Calculations on the (010) Bi1 Rb1 Sn1 surface in C2221 with r2SCAN yield a surface energy of 0.18 J/m2.
With r2SCAN+rVV10, we obtain for the (332) Na2 S3 Sn2 surface in I213 a surface energy of 0.44 J/m2.
Calculations on the (010) surface of Be2PN3 in Cmc21 with r2SCAN+rVV10 yield a surface energy of 2.20 J/m2.
Calculations on the (201) Cl24 Ge4 Pd1 Rb6 surface in C2/m with r2SCAN+rVV10 (remark: perhaps lowered by a distortion) yield a surface energy of 0.13 J/m2.
With r2SCAN, we obtain for the (20-21) Er1 Hg3 surface in P63/mmc a surface energy of 0.75 J/m2.
With r2SCAN+U, we obtain for the (101) Ba1 Cu2 Ge1 O4 surface in I41/acd (remark: perhaps lowered by a distortion) a surface energy of 0.42 J/m2.
With r2SCAN+rVV10, we obtain for the (10-10) surface of Pb4Bi3 in P63/m (remark: perhaps lowered by a distortion) a surface energy of 0.43 J/m2.
With r2SCAN, we obtain for the (010) surface of gallium phosphide (GaP) in Cm a surface energy of 0.84 J/m2. In experiments on GaP (zinc-blende, F-43m), the surface energy is 1.9 J/m² ((110) face).
With r2SCAN, we obtain for the (100) cubic scandium dodecaboride surface a surface energy of 2.55 J/m2.
Calculations on the (01-1) surface of Te2Se4 in P-1 with r2SCAN+rVV10 yield a surface energy of 0.23 J/m2.
With r2SCAN, we obtain for the (0001) surface of BaAlGe in P63/mmc a surface energy of 0.81 J/m2.
Calculations on the (201) surface of aluminum orthoborate (AlBO3) in C2/c with r2SCAN yield a surface energy of 1.11 J/m2.
Calculations on the (01-13) surface of Li2CdTe2 in P3m1 with r2SCAN+rVV10 yield a surface energy of 0.35 J/m2.
With r2SCAN, we obtain for the (111) Cr1 F6 Li1 Tl2 surface in Fm-3m (remark: may be polar) a surface energy of 0.49 J/m2.
Calculations on the (101) Cu2 S4 Ti1 Zn1 surface in I-4 with r2SCAN yield a surface energy of 0.49 J/m2.
Calculations on the (10-12) CoSn-type PtTl surface with r2SCAN yield a surface energy of 0.73 J/m2.
Calculations on the (1-10) Cu3 O19 Ta7 surface in P-1 with r2SCAN+U yield a surface energy of 1.22 J/m2.
Calculations on the (001) Au1 H3 K1 surface in P4/mbm with r2SCAN+rVV10 yield a surface energy of 0.43 J/m2.
Calculations on the (0001) Ac1 K1 S2 surface in R-3m with r2SCAN+rVV10 yield a surface energy of 0.54 J/m2.
With r2SCAN, we obtain for the (110) Ca6 Fe1 N5 surface in C2 (remark: perhaps lowered by a distortion) a surface energy of 0.79 J/m2.
With r2SCAN, we obtain for the (0001) surface of Mn2GaCr3Se8 in R-3m (remark: may be polar) a surface energy of 0.62 J/m2.
With r2SCAN, we obtain for the (110) Be2 Co1 Ni1 surface in Pmc21 a surface energy of 2.48 J/m2.
Calculations on the (10-17) B2 Co1 Cr1 O6 surface in R-3 with r2SCAN+U yield a surface energy of 1.31 J/m2.
Calculations on the (102) Ag1 Al1 Hg2 Te4 surface in I-42m with r2SCAN+rVV10 yield a surface energy of 0.36 J/m2.
Calculations on the (101) surface of Mg5Ag2Sb4 in P-42m with r2SCAN yield a surface energy of 0.46 J/m2.
With r2SCAN+U+rVV10, we obtain for the (10-10) surface of 2H-BaNiO3 in P63/mmc (no spin) a surface energy of 0.87 J/m2.
With r2SCAN, we obtain for the (001) Ga1 O1 Zr3 surface in Cmcm a surface energy of 2.02 J/m2.
Calculations on the (100) Ba4 Bi2 Pt1 surface in I-42d with r2SCAN+rVV10 yield a surface energy of 0.55 J/m2.
With r2SCAN, we obtain for the (10-12) Ba1 Ca2 N1 P1 surface in P63/mmc (remark: perhaps lowered by a distortion) a surface energy of 0.76 J/m2.
Calculations on the (120) As4 Ge1 Si1 Zn2 surface in P2221 with r2SCAN yield a surface energy of 0.77 J/m2.
Calculations on the (11-20) Au5 K1 surface in P6/mmm with r2SCAN yield a surface energy of 0.84 J/m2.
Calculations on the (101) surface of Ca6CBi2 in P4/mmm with r2SCAN (remark: perhaps lowered by a distortion) yield a surface energy of 0.73 J/m2.